Calculated properties

Task: estimate the r2SCAN meta-GGA result for the (11-20) surface of Sc4SnBiN2 [P-6m2] (6.6 Å film).
Answer: electronic density of states near the Fermi level (within about 0.2 eV) 0.673 states/eV per atom

Task: estimate the DFT-LDA result for a (10-10) slab of NbIrCo [P63/mmc] (10.9 Å slab).
Answer: electronic density of states near the Fermi level (within about 0.2 eV) 0.745 states/eV per atom

Q: What does HSE06 hybrid DFT give for the (110) surface of MgTiTa [P4/nmm] (9.2 Å film)?
A: The electronic density of states near the Fermi level (within about 0.2 eV) is 0.718 states/eV per atom.

Task: estimate the r2SCAN meta-GGA result for a (11-20) slab of ordered Ta0.5Nb0.5C [R3m] (7.7 Å slab).
Answer: electronic density of states near the Fermi level (within about 0.2 eV) 0.411 states/eV per atom

Q: What does SOGGA give for a (110) slab of Sc5Sb4S [I4/mmm] (5.7 Å slab)?
A: The electronic density of states near the Fermi level (within about 0.2 eV) is 0.413 states/eV per atom.

Q: What does r2SCAN meta-GGA give for NbMo [Fd-3m]?
A: The electronic density of states near the Fermi level (within about 0.2 eV) is 0.630 states/eV per atom and the avg. Fermi velocity vF is 7.800 10⁵ m/s.

Q: What does DFT (PBEsol) give for a (110) slab of LaSc2In3 [P4/mmm] (10.2 Å slab)?
A: The electronic density of states near the Fermi level (within about 0.2 eV) is 0.796 states/eV per atom.

Task: estimate the DFT (PBEsol) result for MnPtAl [P63/mmc].
Answer: electronic density of states near the Fermi level (within about 0.2 eV) 0.566 states/eV per atom, spin polarization P close to the Fermi level -36.65 % and largest local spin magnetic moment μ_spin 3.179 μ_B

Q: What does TASK give for the (001) surface of La2NiAu2 [C2/m] (10.5 Å film)?
A: The electronic density of states near the Fermi level (within about 0.2 eV) is 0.738 states/eV per atom.

Task: estimate the r2SCAN meta-GGA result for the (110) surface of Nb2MoCo [P4/mmm] (6.7 Å film).
Answer: electronic density of states near the Fermi level (within about 0.2 eV) 0.866 states/eV per atom, spin polarization P close to the Fermi level -11.42 % and largest local spin magnetic moment μ_spin 1.665 μ_B

Task: estimate the vdW-DF-C09 result for the (101) surface of Ta5Rh4Pd [P4/mmm] (11.2 Å film).
Answer: electronic density of states near the Fermi level (within about 0.2 eV) 0.847 states/eV per atom

Q: What does r2SCAN meta-GGA give for a (10-11) slab of Y2Hf2Ir3 [R-3m] (7.8 Å slab)?
A: The electronic density of states near the Fermi level (within about 0.2 eV) is 0.741 states/eV per atom.